Formula	Space group	Method	Result
In3Ni12Zr	P4/mmm, tetragonal	r2SCAN	mean Bader charge (Zr) 1.57 e; mean Bader charge (Ni) -0.27 e; mean Bader charge (In) 0.54 e
Ba6Te4O12Cl4	C2/m, monoclinic	r2SCAN	mean Bader charge (Ba) 1.64 e; mean Bader charge (Te) 2.25 e; mean Bader charge (Cl) -0.83 e; mean Bader charge (O) -1.29 e
HgAg3Cl6	P21/c, monoclinic	r2SCAN+rVV10	mean Bader charge (Ag) 0.72 e; mean Bader charge (Hg) 0.94 e; mean Bader charge (Cl) -0.52 e
Ni3YP2	C2/m, monoclinic	r2SCAN	mean Bader charge (Y) 1.73 e; mean Bader charge (Ni) -0.03 e; mean Bader charge (P) -0.82 e
SnBi2SrS6	R3, rhombohedral	r2SCAN+rVV10	mean Bader charge (Sr) 1.54 e; mean Bader charge (Bi) 1.40 e; mean Bader charge (Sn) 1.73 e; mean Bader charge (S) -1.01 e
Ir2MgGe	Cmcm, orthorhombic	r2SCAN	mean Bader charge (Mg) 1.63 e; mean Bader charge (Ir) -1.04 e; mean Bader charge (Ge) 0.44 e
BiZn4Au3Sr2	P-4m2, tetragonal	r2SCAN	mean Bader charge (Sr) 1.45 e; mean Bader charge (Au) -1.10 e; mean Bader charge (Zn) 0.19 e; mean Bader charge (Bi) -0.36 e
Ti2RhSi2	P4/mbm	r2SCAN	mean Bader charge (Ti) 1.37 e; mean Bader charge (Rh) -1.50 e; mean Bader charge (Si) -0.62 e
RhFeCa3O6	R-3c, rhombohedral	r2SCAN+U	mean Bader charge (Ca) 1.58 e; mean Bader charge (Fe) 1.77 e; mean Bader charge (Rh) 1.23 e; mean Bader charge (O) -1.29 e
AlFe5	C2/m, monoclinic	r2SCAN	mean Bader charge (Fe) -0.27 e; mean Bader charge (Al) 1.37 e
Co6TiSi6	P6/mmm, hexagonal	r2SCAN	mean Bader charge (Ti) 1.43 e; mean Bader charge (Co) -0.48 e; mean Bader charge (Si) 0.24 e
BaLaZnRuO6	P1	r2SCAN	mean Bader charge (Ba) 1.58 e; mean Bader charge (La) 2.17 e; mean Bader charge (Zn) 1.40 e; mean Bader charge (Ru) 2.06 e; mean Bader charge (O) -1.20 e
PaSc2Rb2S6	C2/m, monoclinic	r2SCAN+rVV10	mean Bader charge (Rb) 0.82 e; mean Bader charge (Sc) 1.88 e; mean Bader charge (Pa) 2.24 e; mean Bader charge (S) -1.28 e
BaMgGe2	Pnma	r2SCAN	mean Bader charge (Ba) 1.18 e; mean Bader charge (Mg) 1.50 e; mean Bader charge (Ge) -1.34 e
HfZr2Pd	P4/mmm	r2SCAN	mean Bader charge (Hf) 0.04 e; mean Bader charge (Zr) 0.80 e; mean Bader charge (Pd) -1.46 e
Ni20Zr3B6	Fm-3m, cubic	r2SCAN	mean Bader charge (Zr) 1.68 e; mean Bader charge (Ni) -0.15 e; mean Bader charge (B) -0.35 e
C13H8Co2MoO7	P-1, triclinic	r2SCAN+rVV10	mean Bader charge (Co) 0.50 e; mean Bader charge (Mo) 1.22 e; mean Bader charge (H) 0.09 e; mean Bader charge (C) 0.41 e; mean Bader charge (O) -1.18 e
Cu4Ni2La3	C2/m, monoclinic	r2SCAN	mean Bader charge (La) 1.42 e; mean Bader charge (Ni) -0.82 e; mean Bader charge (Cu) -0.66 e
Mg2ZnAl3	Cm	r2SCAN	mean Bader charge (Mg) 1.52 e; mean Bader charge (Zn) -2.36 e; mean Bader charge (Al) -0.23 e
Ca3Se2S	P-3m1, trigonal	r2SCAN+rVV10	mean Bader charge (Ca) 1.50 e; mean Bader charge (Se) -1.49 e; mean Bader charge (S) -1.53 e
BiSr4AsO	I4mm, tetragonal	r2SCAN+rVV10	mean Bader charge (Sr) 1.41 e; mean Bader charge (Bi) -2.04 e; mean Bader charge (As) -2.07 e; mean Bader charge (O) -1.54 e
C14H20N2S2	P-1, triclinic	r2SCAN+rVV10	mean Bader charge (C) 0.11 e; mean Bader charge (H) 0.04 e; mean Bader charge (N) -1.17 e; mean Bader charge (S) 0.04 e
AgLaP4O12	P21/c, monoclinic	r2SCAN	mean Bader charge (Ag) 0.76 e; mean Bader charge (La) 2.38 e; mean Bader charge (P) 3.88 e; mean Bader charge (O) -1.55 e
Ir3ScLa2Ge4	P-4m2, tetragonal	r2SCAN	mean Bader charge (La) 1.59 e; mean Bader charge (Sc) 1.52 e; mean Bader charge (Ir) -1.32 e; mean Bader charge (Ge) -0.19 e
Ni4Sr2GeSi	P-3m1, trigonal	r2SCAN	mean Bader charge (Sr) 1.35 e; mean Bader charge (Ni) -0.51 e; mean Bader charge (Ge) -0.42 e; mean Bader charge (Si) -0.25 e
C16H16N2O10Zn	P1, triclinic	r2SCAN+rVV10	mean Bader charge (N) -1.34 e; mean Bader charge (H) 0.26 e; mean Bader charge (Zn) 1.39 e; mean Bader charge (C) 0.60 e; mean Bader charge (O) -1.26 e
IrCoMnNb	Pmmm, orthorhombic	r2SCAN	mean Bader charge (Nb) 1.23 e; mean Bader charge (Mn) 0.71 e; mean Bader charge (Co) -0.39 e; mean Bader charge (Ir) -1.55 e
GaAg4Mg3	Immm, orthorhombic	r2SCAN	mean Bader charge (Mg) 1.55 e; mean Bader charge (Ag) -0.82 e; mean Bader charge (Ga) -1.36 e
InZn2Ag6	C2/c, monoclinic	r2SCAN	mean Bader charge (Ag) -0.17 e; mean Bader charge (Zn) 0.32 e; mean Bader charge (In) 0.40 e
Y2Cu7Al3	P2/m	r2SCAN	mean Bader charge (Y) 1.69 e; mean Bader charge (Cu) -0.91 e; mean Bader charge (Al) 1.00 e
Zn4AgSc	P6/mmm, hexagonal	r2SCAN	mean Bader charge (Sc) 1.51 e; mean Bader charge (Ag) -0.47 e; mean Bader charge (Zn) -0.26 e
RhTaTi2	P4/mmm, tetragonal	r2SCAN	mean Bader charge (Ti) 1.17 e; mean Bader charge (Ta) -0.80 e; mean Bader charge (Rh) -1.54 e